{"formula": "a-Si0.59Al0.35Y0.06OxNy (N/(N+O) = 0.3)", "xc": "DFT-r2SCAN", "remark": "a learned potential made the glass", "zero-frequency dielectric constant": 7.55}
{"formula": "a-Si0.8B0.2OxNy (N/(N+O) = 0.29)", "xc": "r2SCAN+rVV10", "remark": "a learned potential made the glass", "material density [g/cm3]": 2.376, "Young's modulus [GPa]": 95.0, "mean coordination of the cations": 3.76, "average bond length [angstrom]": 1.622, "formation energy [eV/atom]": -2.25}
{"formula": "a-Si0.8Al0.2OxNy (N/(N+O) = 0.45)", "xc": "r2SCAN+rVV10", "remark": "a learned potential made the glass", "material density [g/cm3]": 2.773, "Young's modulus [GPa]": 155, "mean coordination of the cations": 4.01, "average bond length [angstrom]": 1.713, "formation energy [eV/atom]": -2.06}
{"formula": "a-Zr0.5Ti0.3Bi0.2O1.9", "xc": "r2SCAN with HSE06's shift", "remark": "a learned potential made the glass", "theoretical E_Tauc [eV]": 3.87, "refractive index at 633 nm": 2.311}
{"formula": "amorphous Si50B40Li10 oxide", "xc": "r2SCAN with HSE06's shift", "remark": "a learned potential made the glass", "theoretical E_Tauc [eV]": 7.62, "refractive index at 633 nm": 1.483}
{"formula": "amorphous Ti64Pb36 oxide", "xc": "DFT-r2SCAN", "remark": "a learned potential made the glass", "zero-frequency dielectric constant": 28.8}
{"formula": "a-Al0.56Mg0.24Si0.2O1.48", "xc": "r2SCAN with HSE06's shift", "remark": "a learned potential made the glass", "theoretical E_Tauc [eV]": 5.47, "refractive index at 633 nm": 1.639}
{"formula": "amorphous La94Ti6 oxide", "xc": "r2SCAN with HSE06's shift", "remark": "a learned potential made the glass", "theoretical E_Tauc [eV]": 4.83, "refractive index at 633 nm": 2.085}
{"formula": "a-Zr0.64Bi0.36O1.82", "xc": "r2SCAN with HSE06's shift", "remark": "a learned potential made the glass", "theoretical E_Tauc [eV]": 3.98, "refractive index at 633 nm": 2.272}
{"formula": "a-Ge5S36Si14Te45", "xc": "r2SCAN with HSE06's shift", "remark": "a learned potential made the glass", "refractive index at 1550 nm": 2.973}
{"formula": "amorphous Al63B31Si6 oxide", "xc": "DFT-r2SCAN", "remark": "a learned potential made the glass", "zero-frequency dielectric constant": 6.61}
{"formula": "a-Si0.6Al0.4OxNy (N/(N+O) = 0.33)", "xc": "r2SCAN with HSE06's shift", "remark": "a learned potential made the glass", "theoretical E_Tauc [eV]": 5.44, "refractive index at 633 nm": 1.739}
{"formula": "amorphous Mg41Al35Ta24 oxide", "xc": "DFT-r2SCAN", "remark": "a learned potential made the glass", "formation energy [eV/atom]": -2.994}
{"formula": "amorphous Sb8As6Se44Te42", "xc": "r2SCAN+rVV10", "remark": "a learned potential made the glass", "material density [g/cm3]": 5.200, "Young's modulus [GPa]": 16.7, "average bond length [angstrom]": 2.638, "formation energy [eV/atom]": 0.0387}
{"formula": "amorphous Fe70Co20Zr10", "xc": "DFT-r2SCAN", "remark": "a learned potential made the glass", "material density [g/cm3]": 7.751, "mean number of nearest neighbours": 12.7, "average bond length [angstrom]": 2.644, "formation energy [eV/atom]": 0.0419}
{"formula": "amorphous Ta55Bi31Al14 oxide", "xc": "r2SCAN+rVV10", "remark": "a learned potential made the glass", "material density [g/cm3]": 7.637, "Young's modulus [GPa]": 78.1, "mean coordination of the cations": 5.54, "average bond length [angstrom]": 2.059, "formation energy [eV/atom]": -2.64}
{"formula": "a-Ge25Sb11Se59Si5", "xc": "r2SCAN+rVV10", "remark": "a learned potential made the glass", "material density [g/cm3]": 4.537, "Young's modulus [GPa]": 20.0, "mean number of nearest neighbours": 2.72, "average bond length [angstrom]": 2.460, "formation energy [eV/atom]": -0.207}
{"formula": "a-Ti0.42Nb0.32Bi0.26O2.03", "xc": "r2SCAN+rVV10", "remark": "a learned potential made the glass", "material density [g/cm3]": 5.617, "Young's modulus [GPa]": 90.0, "mean coordination of the cations": 5.85, "average bond length [angstrom]": 2.069, "formation energy [eV/atom]": -2.73}
{"formula": "a-Ti0.71Al0.2Nb0.09O1.945", "xc": "r2SCAN with HSE06's shift", "remark": "a learned potential made the glass", "theoretical E_Tauc [eV]": 4.12, "refractive index at 633 nm": 2.282}
{"formula": "a-Ti0.89Nb0.11O2.055", "xc": "r2SCAN+rVV10", "remark": "a learned potential made the glass", "material density [g/cm3]": 3.987, "Young's modulus [GPa]": 106, "mean coordination of the cations": 5.53, "average bond length [angstrom]": 1.935, "formation energy [eV/atom]": -3.23}
{"formula": "a-Ge5Se15Te80", "xc": "r2SCAN+rVV10", "remark": "a learned potential made the glass", "material density [g/cm3]": 5.511, "Young's modulus [GPa]": 18.7, "mean number of nearest neighbours": 2.30, "average bond length [angstrom]": 2.744, "formation energy [eV/atom]": 0.0863}
{"formula": "a-Sn0.79Hf0.21O2", "xc": "r2SCAN+rVV10", "remark": "a learned potential made the glass", "material density [g/cm3]": 7.196, "Young's modulus [GPa]": 141, "mean coordination of the cations": 6.02, "average bond length [angstrom]": 2.078, "formation energy [eV/atom]": -2.16}
{"formula": "a-La0.61Ti0.39O1.695", "xc": "r2SCAN+rVV10", "remark": "a learned potential made the glass", "material density [g/cm3]": 5.553, "Young's modulus [GPa]": 93.5, "mean coordination of the cations": 6.48, "average bond length [angstrom]": 2.316, "formation energy [eV/atom]": -3.64}
{"formula": "a-Hf0.84Lu0.16OxNy (N/(N+O) = 0.25)", "xc": "r2SCAN with HSE06's shift", "remark": "a learned potential made the glass", "theoretical E_Tauc [eV]": 3.73, "refractive index at 633 nm": 2.284}